Simulation summary

the gas-phase dissociative ionization e⁻ + GeI3 → GeI2 + I⁺ + 2 e⁻ / ωB97M-V//ωB97X-D3(BJ) (remark: not checked against measurements) / thermodynamic threshold (T = 0 K): 11.28 eV